DFT results

crystal  space group  theory  volume [Å3/atom]
Ir5Ni  P4/mmm  PET-OMat-S (machine-learned potential)  13.9